Simulation summary

Q: What does r2SCAN+rVV10 give for cubic cadmium selenide (110) on BaPdS₂(110)?
A: The work of separation is 0.566 J/m², the shortest distance across is 2.60 Å and the interface dipole is 1.87 eV.

Task: estimate the r2SCAN+rVV10 result for hexagonal cadmium sulfide (101̄0) on cadmium cyanamide (011̄2).
Answer: work of separation 0.511 J/m², shortest distance across 2.36 Å and interface dipole 0.785 eV

Task: estimate the r2SCAN+rVV10 result for molybdenum diselenide (0001) on monoclinic alumina(100).
Answer: work of separation 0.398 J/m², shortest distance across 3.20 Å and interface dipole -0.109 eV

Q: What does r2SCAN+rVV10 give for sodium selenide (110) on tin selenide (100) [Pnma], fit 2?
A: The work of separation is 0.483 J/m², the shortest distance across is 2.90 Å and the interface dipole is -0.734 eV.